Calculated properties

the Ba₃Ti₂O₇ (100) surface (I4/mmm) (top layer Ba₃Ti₂O₇, then Ba₃Ti₂O₇, from the bulk band edges) was studied in r2SCAN meta-GGA, where its conduction band minimum below the vacuum level equals 2.31 eV. Ba₂P (P3̄m1) was studied in r2SCAN+rVV10, where its monolayer thickness excluding van der Waals radii equals 3.40 Å, its strain ε of the layer when freed from the bulk equals 0.0 %, its basal spacing of the crystal equals 8.14 Å and its distance of closest approach between atoms of different layers equals 5.42 Å. A F-on-S substitution (FS) in Cu₂HgSiSe₃S (Cm) was studied in r2SCAN with HSE06 band edges, where its (+/0) thermodynamic transition level above the valence band edge equals 1.07 eV and its (+/0) thermodynamic transition level below the conduction band edge equals 0.01 eV. Within r2SCAN with HSE06 band edges, Ti vacancy in In2Ti2O7 (C2/m) (remark: further charges may be stable) is found to have a (0/−) thermodynamic transition level above the valence band edge of 2.47 eV, a (0/−) thermodynamic transition level below the conduction band edge of 2.39 eV, a (−/2−) thermodynamic transition level above the valence band edge of 2.71 eV, a (−/2−) thermodynamic transition level below the conduction band edge of 2.16 eV, a (2−/4−) thermodynamic transition level above the valence band edge of 3.15 eV and a (2−/4−) thermodynamic transition level below the conduction band edge of 1.72 eV. The (100) surface of Te3SeO8 (P-1) (ending in O over O, half a plane of Te and SeO) was studied in r2SCAN+rVV10, where its energy separation of unfilled surface states below the conduction-band bottom equals 0.26 eV and its directionally averaged tensile surface stress equals 0.0 N/m. Within r2SCAN meta-GGA, a random alloy of Ti2GaC0.5N0.5 (P63/mmc) is found to have a formation energy of -1.10 eV per atom. the Ir₃Si₂ (011̄1) surface (P3̄m1) (top layer Si, then 3 Ir) was studied in r2SCAN meta-GGA, where its directionally averaged tensile surface stress equals 1.0 N/m. The (210) surface of Hf3ZrBN3 (Pm-3m) (ending in Hf2BN over HfZrN2) was studied in r2SCAN meta-GGA, where its work function φ equals 3.27 eV. hcp cobalt (P6₃/mmc) was studied in r2SCAN meta-GGA, where its magnetic moment equals 1.75 μB/atom. Experimentally, it has a saturation moment per atom of 1.7 μB (bulk). the Y₃Mg₃IrPd₂ (101̄0) surface (P6̄2m) (top layer Y, then Pd) was studied in r2SCAN meta-GGA, where its outward relaxation of surface Y atoms relative to the slab center equals -0.17 Å. PtGeS₄ (C2/m) was studied in r2SCAN+rVV10, where its E_exfol equals 19.8 meV Å⁻², its exfoliation energy equals 69 meV per atom and its ionisation energy of the monolayer equals 6.39 eV. the CdZnSe₂ (100) surface (P4̄m2) (top layer ZnSe, then CdSe and, on the other side, top layer CdSe, then ZnSe) was studied in r2SCAN+rVV10, where its avg. surface energy γ_s equals 0.50 J/m² and its half the trace of the mean surface stress tensor (tensile positive) equals 0.4 N/m. A H interstitial (Hᵢ) in Ba₅Pt₂O₉ (P321) (in the growth that favours it most) was studied in r2SCAN with HSE06 band edges, where its defect formation energy at the valence band maximum (q = +1) equals -0.70 eV, its defect formation energy at the valence band maximum (q = 0) equals 1.41 eV and its defect formation energy at the valence band maximum (q = -1) equals 3.52 eV. Migration of the Ca vacancy in CaNbO₄ (P1̄) (ion charge: 2, path: the easiest) was studied in HSE06 on a learned potential's paths, where its barrier height for migration equals 1.49 eV. Within r2SCAN+rVV10 with HSE06 band edges, F on Te's site in Zn4Te3Se (P-43m) (in the growth that favours it most) is found to have a defect formation energy at the valence band maximum (q = +1) of 0.59 eV, a defect formation energy at the valence band maximum (q = 0) of 2.33 eV and a defect formation energy at the valence band maximum (q = -1) of 3.17 eV. Within r2SCAN+rVV10, NbP₂S₆ (P1) is found to have a formation energy of -0.53 eV per atom.